First-principles data

When the titanium gallium carbide Ti3GaC in C2/m is calculated with r²SCAN, the ε2 at 0.5 eV excluding the intraband (Drude) term is 49, the ε2 at 0.75 eV excluding the intraband (Drude) term is 30, the ε2 at 1 eV excluding the intraband (Drude) term is 23, the ε2 at 1.25 eV excluding the intraband (Drude) term is 19, the ε2 at 1.5 eV excluding the intraband (Drude) term is 18 and the ε2 at 2 eV excluding the intraband (Drude) term is 17.